crystal; symmetry; case; functional; remark; surface energy referenced to the bulk and molecular H2 [J m-2]
wurtzite carborundum (10-10); -; hydrogen-terminated film, 8.0 Å thick; PBE+rVV10L; doubtful: it includes the strain energy of another functional's geometry; 0.151
elemental silicon (Si); -; (001) surface plane, hydrogen-terminated film, 10.9 Å thick; PBEsol; -; 0.489
4H-germanium (0001); -; hydrogen-terminated film, 13.4 Å thick; PBEsol; -; 0.295
GeSi (11-20); R-3m; hydrogen-terminated film, 4.0 Å thick; PBE; -; 0.220
α-elemental tin (001); Fd-3m; hydrogen-terminated film, 5.0 Å thick; PET-OMAD-S (machine-learned potential); -; 0.629